{"formula": "Pt7Cu", "sg": "Fm-3m", "case": "Hf substituting for Cu, 1 in 4", "xc": "DFT-LDA", "remark": "doubtful", "density of states N(E) averaged over approximately E_F ± 0.4 eV [states/eV per atom]": 1.063}
{"formula": "Ti5Nb5Mo2", "sg": "C2/m", "case": "V substituting for Nb (next to 2 Mo, 4 Nb and 8 Ti), 20% V", "xc": "TASK", "density of states N(E) averaged over approximately E_F ± 0.4 eV [states/eV per atom]": 1.240}
{"formula": "Al2 Rh1 Ta1", "sg": "P4/mmm, tetragonal", "case": "Hf incorporated on the Ta sublattice, 1 of 8 replaced", "xc": "MS0", "density of states N(E) averaged over approximately E_F ± 0.4 eV [states/eV per atom]": 0.305}
{"formula": "ordered W₀.₅Mo₀.₅Ge₀.₂₅Si₁.₇₅", "sg": "Cm, monoclinic", "xc": "HSE", "density of states N(E) averaged over approximately E_F ± 0.4 eV [states/eV per atom]": 0.068}
{"formula": "Al6 N4 P1 Sb1", "sg": "Cm, monoclinic", "case": "neutral Al-site vacancy (site 2 of 6), 24-atom supercell", "xc": "mBEEF", "density of states N(E) averaged over approximately E_F ± 0.4 eV [states/eV per atom]": 0.207}
{"formula": "Al3 Mo2 V2", "sg": "R-3m, rhombohedral", "xc": "r2SCAN+D3(BJ)+SOC", "density of states N(E) averaged over approximately E_F ± 0.4 eV [states/eV per atom]": 0.575}
{"formula": "Cr1 Mo1 P4", "sg": "Cm, monoclinic", "xc": "r²SCAN", "density of states N(E) averaged over approximately E_F ± 0.4 eV [states/eV per atom]": 0.283}
{"formula": "Au4 Ba2 Ge3 Mg1", "sg": "P-4m2, tetragonal", "case": "neutral Mg interstitial, 30-atom supercell", "xc": "HSE", "density of states N(E) averaged over approximately E_F ± 0.4 eV [states/eV per atom]": 0.318}
{"formula": "Au3 Sn4 U3", "sg": "I-43d, cubic", "xc": "r²SCAN", "remark": "not the ground state", "density of states N(E) averaged over approximately E_F ± 0.4 eV [states/eV per atom]": 1.129, "near-E_F spin polarization [%]": 42.09, "maximum atom-resolved spin moment [μB]": 2.274}
{"formula": "Co8 Ni1", "sg": "I4/mmm, tetragonal", "case": "neutral Co-site vacancy (next to 11 Co and 1 Ni), 27-atom supercell", "xc": "GGA-PBEsol", "density of states N(E) averaged over approximately E_F ± 0.4 eV [states/eV per atom]": 1.130, "near-E_F spin polarization [%]": -63.47, "total magnetic moment per cell [μB]": 40.02, "maximum atom-resolved spin moment [μB]": 1.768}
{"formula": "Al5 Co2", "sg": "P6₃/mmc, hexagonal", "case": "Sn incorporated on the Al sublattice (next to 10 Al and 3 Co), 1 of 20 replaced", "xc": "HISS", "density of states N(E) averaged over approximately E_F ± 0.4 eV [states/eV per atom]": 0.169}
{"formula": "ordered Sc₁.₅In₀.₅HfN₃", "sg": "Pm, monoclinic", "case": "neutral Hf-site vacancy (site 2 of 2), 24-atom supercell", "xc": "r²SCAN", "density of states N(E) averaged over approximately E_F ± 0.4 eV [states/eV per atom]": 0.002}
{"formula": "Nb3 Ta4 W1", "sg": "P4/mmm, tetragonal", "case": "neutral W-site vacancy, 32-atom supercell", "xc": "GGA-PBEsol", "density of states N(E) averaged over approximately E_F ± 0.4 eV [states/eV per atom]": 1.224}
{"formula": "Au1 Pd2 Te6", "sg": "P-31m, trigonal", "xc": "GGA-PBEsol", "density of states N(E) averaged over approximately E_F ± 0.4 eV [states/eV per atom]": 0.526}
{"formula": "Cr1 Mn4 W1", "sg": "F-43m, cubic", "xc": "r2SCAN+rVV10", "density of states N(E) averaged over approximately E_F ± 0.4 eV [states/eV per atom]": 1.266}
{"formula": "YCu3P2", "sg": "P-3m1", "case": "Zn substituting for Cu (7-fold site), 8.33% Zn", "xc": "r²SCAN", "remark": "doubtful: the cells may differ in a second way, such as a distortion that only some of them made, so their differences needn't come from the stated change", "density of states N(E) averaged over approximately E_F ± 0.4 eV [states/eV per atom]": 0.193}
{"formula": "Th5Pb4", "sg": "P63/mcm", "case": "Sn substituting for Pb (8-fold site), 1 in 16", "xc": "GGA-PBEsol", "density of states N(E) averaged over approximately E_F ± 0.4 eV [states/eV per atom]": 0.896}
{"formula": "In1 Nb1 Pt6", "sg": "P4/mmm, tetragonal", "case": "Ta incorporated on the Nb sublattice, 1 of 4 replaced", "xc": "rev-vdW-DF2", "density of states N(E) averaged over approximately E_F ± 0.4 eV [states/eV per atom]": 0.385}
{"formula": "C2 Ga1 Nb3", "sg": "P6₃/mmc, hexagonal", "case": "Hf incorporated on the Nb sublattice (3-fold site), 1 of 24 replaced", "xc": "GGA-PBEsol", "density of states N(E) averaged over approximately E_F ± 0.4 eV [states/eV per atom]": 0.316}
{"formula": "Ba2NiSi3", "sg": "P-62m", "case": "Ge substituting for Si (site 1 of 2), 1 in 18", "xc": "HSE", "density of states N(E) averaged over approximately E_F ± 0.4 eV [states/eV per atom]": 0.280}
{"formula": "Ba2 Ga1 Sr1", "sg": "P4/mmm, tetragonal", "xc": "HSE", "density of states N(E) averaged over approximately E_F ± 0.4 eV [states/eV per atom]": 0.790}
{"formula": "TiTaSi", "sg": "P31m", "case": "Ge substituting for Si (6-fold site), 1 in 9", "xc": "HSEsol", "remark": "doubtful: the average over energy may be far from the value at the Fermi level itself, and can even change the other way", "density of states N(E) averaged over approximately E_F ± 0.4 eV [states/eV per atom]": 0.552}
{"formula": "Co1 Si2 W1 Zr1", "sg": "I-4m2, tetragonal", "case": "Mn incorporated on the W sublattice, 1 of 5 replaced", "xc": "vdW-DF-cx", "density of states N(E) averaged over approximately E_F ± 0.4 eV [states/eV per atom]": 0.883, "near-E_F spin polarization [%]": -16.80, "total magnetic moment per cell [μB]": 5.326, "maximum atom-resolved spin moment [μB]": 1.937}
{"formula": "TiZrO", "sg": "P3m1", "xc": "HISS+SOC", "density of states N(E) averaged over approximately E_F ± 0.4 eV [states/eV per atom]": 0.248}